First-principles data

We ran DFT-PBEsol on BaCuSO [Pmmm] (+0.75% uniaxial strain along [001]) and found that its DOS near EF (about ±0.2 eV) is 0.418 states/eV per atom and its mean magnitude of the group velocity on the Fermi surface is 4.302 10⁵ m/s. When In3PSb2 [Cm] is calculated with mBEEF (remark: doubtful: the cells may differ in a second way, such as a distortion that only some of them made, so their differences needn't come from the stated change), the DOS near EF (about ±0.2 eV) is 0.319 states/eV per atom. We ran DFT-PBEsol on MoRu₅Si₄ [P4/mmm] (remark: doubtful) and found that its DOS near EF (about ±0.2 eV) is 0.267 states/eV per atom. We ran optB88-vdW on elemental fluorine [I4/mmm] and found that its DOS near EF (about ±0.2 eV) is 0.586 states/eV per atom and its mean magnitude of the group velocity on the Fermi surface is 6.434 10⁵ m/s.